Formula	Symmetry	System	Functional	Remark	Result
Ga5InTeSe5	Cm	-	r²SCAN+D3(BJ)	-	orientationally averaged effective hole mass (harmonic average) 0.293 mₑ
1T-VSe2	P-3m1	Al substitutional on vanadium (Al_V), substitution level 1/9	SevenNet-0 (machine-learned potential)	doubtful: it includes the strain energy of another functional's geometry	substitution energy -0.07 eV
CaCuBi	F-43m	(110) surface, 4.7 Å film	optB88-vdW	doubtful: it includes the strain energy of another functional's geometry	γ_surf 0.79 J m⁻²
TiTe	P4/nmm	neutral Te vacancy defect (Vac_Te), supercell size: 32 atoms, chemical potential limit: Ti-rich	PET-MAD-S 1.6 (machine-learned potential)	doubtful: it includes the strain energy of another functional's geometry	E_f 1.11 eV
RuTa5	C2/m	-	r²SCAN	-	minimum distance between any two atoms 2.775 Å
Al3Ga2Mg2	C2/m	-	r²SCAN	-	lattice parameter along the a axis 9.511 Å; lattice parameter b 4.019 Å; unit cell dimension c 6.678 Å; density 3.512 g/cm3; nearest-neighbor distance averaged over all atoms 2.625 Å; lattice angle β of the conventional cell 94.74 °
IrFe4Cr	F-43m	Rh substitutional on Ir (Rh_Ir), substitution level 1/4	PBEsol+DMFT	-	maximum long-time d-shell magnetic moment in the paramagnetic phase 3.635 μB; maximum short-time (τ = 0) d-shell moment 3.877 μB
kusachiite (CuBi2O4)	-	Zn substitutional on Bi (Zn_Bi), substitution level 1/8	BEEF-vdW	not the ground state; doubtful: the moment doesn't fit the electron count, so bands are partly filled on this k-mesh	total spin magnetic moment of the cell 2.382 μB; maximum local spin moment 0.525 μB
SO3	P21/c	Sn substitutional on S (Sn_S), substitution level 1/8	r²SCAN+D3(BJ)	-	lattice parameter along the a axis 5.714 Å; lattice parameter b 4.186 Å; unit cell dimension c 9.169 Å; average of the 2 shortest interatomic distances from the doping site 1.932 Å; per-atom volume change ΔV/V0 -0.475 %
(0 0 1) Ga5Rh2 surface	C2/c	10.7 Å thick	PBEsol	-	density of electronic states g(E) within roughly 0.2 eV on either side of the Fermi level 0.300 states/eV per atom
RuWHfC	P-6m2	neutral W self-interstitial (W_i), 32 atoms/cell	vdW-DF-cx	-	density of electronic states g(E) within roughly 0.4 eV on either side of the Fermi level 0.546 states/eV per atom
Au2Pd3Sn2	C2/m	(001) surface, 19.6 Å film	PET-OMAD-S (machine-learned potential)	-	γ_surf 0.98 J m⁻²
ordered Cs0.5Rb0.5Hg	P-1	-	HSE12s+SOC	-	calculated VBM–CBM gap 0.00 eV
(1 0 0) TiYGe surface	I4/mmm	8.0 Å thick	r²SCAN	-	net magnetization 0.63 μB per atom
NiCo4	-	(110) slab, approx. thickness: 8 Å, orientation: {210} (parent cubic basis)	PBEsol	-	net magnetization 1.51 μB per atom
(0 1 0) AlPt3Fe2 surface	Cmmm	17.5 Å thick	vdW-DF-C09	-	calculated VBM–CBM gap 0.00 eV